{"formula": "(OH + H)/Si0.5Ge0.5(100) (one Si–OH and one Ge–H per dimer, alternate sides of the row)", "case": "etch step (*Ge)(*GeH)(*Si)Si(OH) + HF(g) → (*Ge)(*Si)SiF(OH) + *GeH2 (HF breaking the Si-Ge dimer bond), silicon atom with starting bonds of 1.66 Å to oxygen, 2.36 Å to silicon and 2.40 and 2.46 Å to germanium, losing the 2.46 Å bond, 1.22 nm² simulation cell", "xc": "transition-state theory on HSE06-D3(BJ)//r²SCAN+rVV10", "remark": "r2SCAN+rVV10 missed its lab check on barriers; one random arrangement of the alloy", "log10 of the rate of crossing the barrier in s⁻¹ (from the gas at 1 Torr, per free site, 25 °C)": -15.6, "log10 of the rate of crossing the barrier in s⁻¹ (from the gas at 1 Torr, per free site, 250 °C)": -7.8, "log10 of the rate of crossing the barrier in s⁻¹ (from the gas at 1 Torr, per free site, 600 °C)": -3.5, "log10 of the rate constant of crossing the barrier in s⁻¹ (from the adsorbed state, 25 °C)": -14.7, "log10 of the rate constant of crossing the barrier in s⁻¹ (from the adsorbed state, 250 °C)": -2.9, "log10 of the rate constant of crossing the barrier in s⁻¹ (from the adsorbed state, 600 °C)": 3.5}
{"formula": "bare amorphous HfO2 surface", "case": "etch step *Hf + *OH + HBr(g) → *Hf-Br + H2O(g) (HBr turning OH into H2O; once the site has reacted with 1 HBr), surface unit cell of 1.19 nm²", "xc": "transition-state theory on r²SCAN+rVV10", "remark": "not checked against measurements; one patch of a glass that a learned potential made; the barrier may be largely the molecule's release from another site; the products lie above the transition state", "log10 of the rate of crossing the barrier in s⁻¹ (from the gas at 1 Torr, per free site, 250 °C)": -4.6, "log10 of the rate of crossing the barrier in s⁻¹ (from the gas at 1 Torr, per free site, 600 °C)": -1.6, "log10 of the rate constant of crossing the barrier in s⁻¹ (from the adsorbed state, 25 °C)": -11.3, "log10 of the rate constant of crossing the barrier in s⁻¹ (from the adsorbed state, 250 °C)": -1.1, "log10 of the rate constant of crossing the barrier in s⁻¹ (from the adsorbed state, 600 °C)": 4.4}
{"formula": "β-Si3N4(0001) with 6.0 OH and 6.0 NH per nm²", "case": "etch step (*N)2(*NH)Si(OH) + H2O(g) → (*N)(*NH)Si(OH)2 + *NH (H2O breaking the Si-N back bond (to *N)), 1.50 nm² cell", "xc": "transition-state theory on HSE06-D3(BJ)//r²SCAN+rVV10 with a ωB97M-V cluster correction", "remark": "r2SCAN+rVV10 missed its lab check on barriers; the surface is metastable, as it has a lower form", "log10 of the rate of crossing the barrier in s⁻¹ (from the gas at 1 Torr, per free site, 25 °C)": -23.8, "log10 of the rate of crossing the barrier in s⁻¹ (from the gas at 1 Torr, per free site, 250 °C)": -12.9, "log10 of the rate of crossing the barrier in s⁻¹ (from the gas at 1 Torr, per free site, 600 °C)": -7.0, "log10 of the rate constant of crossing the barrier in s⁻¹ (from the adsorbed state, 25 °C)": -21.6, "log10 of the rate constant of crossing the barrier in s⁻¹ (from the adsorbed state, 250 °C)": -7.1, "log10 of the rate constant of crossing the barrier in s⁻¹ (from the adsorbed state, 600 °C)": 0.6}
{"formula": "α-cristobalite SiO2(101) with 4.9 single silanols per nm²", "case": "etch step (*O)3Si(NH2) + H2O(g) → (*O)2Si(NH2)(OH) + *OH (H2O breaking the Si-O back bond), 1.63 nm² cell", "xc": "transition-state theory on r²SCAN+rVV10", "remark": "this method missed its lab check on barriers", "log10 of the rate of crossing the barrier in s⁻¹ (from the gas at 1 Torr, per free site, 25 °C)": -16.6, "log10 of the rate of crossing the barrier in s⁻¹ (from the gas at 1 Torr, per free site, 250 °C)": -8.9, "log10 of the rate of crossing the barrier in s⁻¹ (from the gas at 1 Torr, per free site, 600 °C)": -4.6, "log10 of the rate constant of crossing the barrier in s⁻¹ (from the adsorbed state, 25 °C)": -15.1, "log10 of the rate constant of crossing the barrier in s⁻¹ (from the adsorbed state, 250 °C)": -3.6, "log10 of the rate constant of crossing the barrier in s⁻¹ (from the adsorbed state, 600 °C)": 2.6}
{"formula": "Si(111), with one H on each top Si atom", "case": "etch step H2O2(g) → H2O (near the surface, with no covalent bond to it) + O (on its neighbour Si and the site's own Si), with the surface's Si-Si (the named bond) parted (the first reaction of H2O2 near the Si-Si back bond of (*Si)2Si(OH)2; once the site has reacted with 1 H2O), 1.15 nm² cell", "xc": "transition-state theory on HSE06-D3(BJ)//r²SCAN+rVV10 with a ωB97M-V cluster correction", "remark": "r2SCAN+rVV10 missed its lab check on barriers; another bond may react more easily", "log10 of the rate of crossing the barrier in s⁻¹ (from the gas at 1 Torr, per free site, 25 °C)": -9.2, "log10 of the rate of crossing the barrier in s⁻¹ (from the gas at 1 Torr, per free site, 250 °C)": -4.8, "log10 of the rate of crossing the barrier in s⁻¹ (from the gas at 1 Torr, per free site, 600 °C)": -2.3, "log10 of the rate constant of crossing the barrier in s⁻¹ (from the adsorbed state, 25 °C)": -5.5, "log10 of the rate constant of crossing the barrier in s⁻¹ (from the adsorbed state, 250 °C)": 1.9, "log10 of the rate constant of crossing the barrier in s⁻¹ (from the adsorbed state, 600 °C)": 5.8}
{"formula": "bare Ge(100) with tilted surface dimers in a p(2×2) arrangement", "case": "etch step CH3F(g) → CH3 (on 1 Ge) + F (on 1 Ge) (CH3F breaking its C-F bond), surface unit cell of 1.28 nm²", "xc": "transition-state theory on rev-vdW-DF2//r²SCAN+rVV10", "remark": "not checked against measurements", "log10 of the rate of crossing the barrier in s⁻¹ (from the gas at 1 Torr, per free site, 25 °C)": -1.6, "log10 of the rate of crossing the barrier in s⁻¹ (from the gas at 1 Torr, per free site, 250 °C)": -0.1, "log10 of the rate of crossing the barrier in s⁻¹ (from the gas at 1 Torr, per free site, 600 °C)": 1.0, "log10 of the rate constant of crossing the barrier in s⁻¹ (from the adsorbed state, 25 °C)": 4.3, "log10 of the rate constant of crossing the barrier in s⁻¹ (from the adsorbed state, 250 °C)": 7.6, "log10 of the rate constant of crossing the barrier in s⁻¹ (from the adsorbed state, 600 °C)": 9.4}
{"formula": "4H-polytype SiC(000-1) covered by H", "case": "reaction SiCl2(g) + H* → SiHCl2* (insertion in a surface bond) at a surface C atom, surface cell area 0.98 nm²", "xc": "transition-state theory on rev-vdW-DF2//r²SCAN+rVV10", "remark": "not checked against measurements", "log10 of the rate of crossing the barrier in s⁻¹ (from the gas at 1 Torr, per free site, 1100 °C)": -3.3, "log10 of the rate of crossing the barrier in s⁻¹ (from the gas at 1 Torr, per free site, 1350 °C)": -2.3, "log10 of the rate of crossing the barrier in s⁻¹ (from the gas at 1 Torr, per free site, 1600 °C)": -1.6, "log10 of the rate constant of crossing the barrier in s⁻¹ (from the adsorbed state, 1100 °C)": 5.7}
{"formula": "AlN(10-10), with one NH2 on each top Al and one H on each top N", "case": "reaction N-AlMe(OiPr)* + H → N-AlMe* + iPrOH (ligand's removal by a hydrogen atom; following N-H* + AlMe2(OiPr) → N-AlMe(OiPr)* + CH4; the grafted Al is bonded to one N and one NH2 of the surface), 0.93 nm² cell", "xc": "transition-state theory on HSE06-D3(BJ)//r²SCAN+rVV10", "remark": "not checked against measurements; the products lie above the transition state", "log10 of the rate of crossing the barrier in s⁻¹ (from the gas at 1 Torr, per free site, 100 °C)": -3.5, "log10 of the rate of crossing the barrier in s⁻¹ (from the gas at 1 Torr, per free site, 200 °C)": -1.8, "log10 of the rate of crossing the barrier in s⁻¹ (from the gas at 1 Torr, per free site, 300 °C)": -0.7, "log10 of the rate of crossing the barrier in s⁻¹ (from the gas at 1 Torr, per free site, 400 °C)": 0.1}
{"formula": "clean Si(001)-2×1", "case": "reaction GeH4(g) → GeH3* + H* (dissociative adsorption; GeH3 goes to the Si atom and H to the As atom) at the two atoms of one dimer (bare Si and bare As), 2.36 nm² cell", "xc": "transition-state theory on RPBE//r²SCAN+rVV10", "remark": "r2SCAN+rVV10 missed its lab check on barriers; a lower path may exist", "log10 of the rate of crossing the barrier in s⁻¹ (from the gas at 1 Torr, per free site, 400 °C)": -4.6, "log10 of the rate of crossing the barrier in s⁻¹ (from the gas at 1 Torr, per free site, 600 °C)": -2.7, "log10 of the rate of crossing the barrier in s⁻¹ (from the gas at 1 Torr, per free site, 800 °C)": -1.4, "log10 of the rate of crossing the barrier in s⁻¹ (from the gas at 1 Torr, per free site, 1000 °C)": -0.6}
{"formula": "bare (10-10) surface of GaN", "case": "etch step *NH + HBr(g) → Br (on 1 Ga) + *NH-H (HBr splitting its H-Br bond; once the site has reacted with 1 HBr), 0.99 nm² supercell", "xc": "transition-state theory on r²SCAN+rVV10", "remark": "not checked against measurements", "log10 of the rate of crossing the barrier in s⁻¹ (from the gas at 1 Torr, per free site, 25 °C)": 4.8, "log10 of the rate of crossing the barrier in s⁻¹ (from the gas at 1 Torr, per free site, 250 °C)": 3.9, "log10 of the rate of crossing the barrier in s⁻¹ (from the gas at 1 Torr, per free site, 600 °C)": 3.6, "log10 of the rate constant of crossing the barrier in s⁻¹ (from the adsorbed state, 25 °C)": 5.9, "log10 of the rate constant of crossing the barrier in s⁻¹ (from the adsorbed state, 250 °C)": 8.5, "log10 of the rate constant of crossing the barrier in s⁻¹ (from the adsorbed state, 600 °C)": 10.0}
{"formula": "2×1-reconstructed clean Ge(001)", "case": "reaction PH3(g) → PH2* + H* (dissociative adsorption; PH2 goes to the Ga atom and H to the Ge atom) at the two atoms of one dimer (bare Ge and bare Ga), surface cell area 2.56 nm²", "xc": "transition-state theory on r²SCAN+rVV10", "remark": "this method missed its lab check on barriers", "log10 of the rate of crossing the barrier in s⁻¹ (from the gas at 1 Torr, per free site, 300 °C)": 0.9, "log10 of the rate of crossing the barrier in s⁻¹ (from the gas at 1 Torr, per free site, 400 °C)": 1.1, "log10 of the rate of crossing the barrier in s⁻¹ (from the gas at 1 Torr, per free site, 500 °C)": 1.4}
{"formula": "(001) SnF4 surface", "case": "ligand transfer F* + BCl3 → Cl* + BFCl2, which hands Cl to a top Sn atom (originally bonded to 6 F), surface unit cell of 1.65 nm²", "xc": "transition-state theory on ωB97M-V//r²SCAN+rVV10", "remark": "r2SCAN+rVV10 missed its lab check on barriers", "log10 of the rate of crossing the barrier in s⁻¹ (from the gas at 1 Torr, per free site, 150 °C)": -2.4, "log10 of the rate of crossing the barrier in s⁻¹ (from the gas at 1 Torr, per free site, 250 °C)": -1.8, "log10 of the rate of crossing the barrier in s⁻¹ (from the gas at 1 Torr, per free site, 350 °C)": -1.4, "log10 of the rate constant of crossing the barrier in s⁻¹ (from the adsorbed state, 150 °C)": 5.6, "log10 of the rate constant of crossing the barrier in s⁻¹ (from the adsorbed state, 250 °C)": 6.7, "log10 of the rate constant of crossing the barrier in s⁻¹ (from the adsorbed state, 350 °C)": 7.4}
{"formula": "CoSi2(111) (Si/Co/Si top trilayer, no adsorbates)", "case": "etch step CH3Cl(g) → CH3 (on 1 Si) + Cl (on 1 Si) (CH3Cl breaking its C-Cl bond), surface unit cell of 1.10 nm²", "xc": "transition-state theory on RPBE//r²SCAN+rVV10", "remark": "not checked against measurements; a structure isn't fully relaxed; its electronic state is in doubt", "log10 of the rate of crossing the barrier in s⁻¹ (from the gas at 1 Torr, per free site, 25 °C)": -21.6, "log10 of the rate of crossing the barrier in s⁻¹ (from the gas at 1 Torr, per free site, 250 °C)": -11.4, "log10 of the rate of crossing the barrier in s⁻¹ (from the gas at 1 Torr, per free site, 600 °C)": -5.8}
{"formula": "(100) HfF4 surface", "case": "ligand transfer F* + BBr3 → Br* + BFBr2, which hands Br to a top Hf atom (originally bonded to 6 F), surface unit cell of 1.52 nm²", "xc": "transition-state theory on ωB97M-V//r²SCAN+rVV10", "remark": "r2SCAN+rVV10 missed its lab check on barriers; a lower path may exist", "log10 of the rate of crossing the barrier in s⁻¹ (from the gas at 1 Torr, per free site, 150 °C)": 3.8, "log10 of the rate of crossing the barrier in s⁻¹ (from the gas at 1 Torr, per free site, 250 °C)": 3.1, "log10 of the rate of crossing the barrier in s⁻¹ (from the gas at 1 Torr, per free site, 350 °C)": 2.7, "log10 of the rate constant of crossing the barrier in s⁻¹ (from the adsorbed state, 150 °C)": 9.3, "log10 of the rate constant of crossing the barrier in s⁻¹ (from the adsorbed state, 250 °C)": 10.0, "log10 of the rate constant of crossing the barrier in s⁻¹ (from the adsorbed state, 350 °C)": 10.5}
{"formula": "amorphous InGaZnO4 with 6.9×10¹⁴ OH/cm²", "case": "reaction O-ZrCl3* + H2O → O-ZrCl2(OH)* + HCl (co-reactant's ligand exchange; following O-H* + ZrCl4 → O-ZrCl3* + HCl; the grafted Zr is bonded to one O and one OH of the surface), surface cell area 1.16 nm²", "xc": "transition-state theory on rev-vdW-DF2//r²SCAN+rVV10", "remark": "r2SCAN+rVV10 missed its lab check on barriers; a higher saddle may lie on the way; one patch of a glass that a learned potential made; other bonds change too; the products lie above the transition state; the reference surface relaxed to a lower form", "log10 of the rate of crossing the barrier in s⁻¹ (from the gas at 1 Torr, per free site, 200 °C)": 1.7, "log10 of the rate of crossing the barrier in s⁻¹ (from the gas at 1 Torr, per free site, 300 °C)": 2.0, "log10 of the rate of crossing the barrier in s⁻¹ (from the gas at 1 Torr, per free site, 400 °C)": 2.2, "log10 of the rate constant of crossing the barrier in s⁻¹ (from the adsorbed state, 100 °C)": 0.7, "log10 of the rate constant of crossing the barrier in s⁻¹ (from the adsorbed state, 200 °C)": 3.4, "log10 of the rate constant of crossing the barrier in s⁻¹ (from the adsorbed state, 300 °C)": 5.2}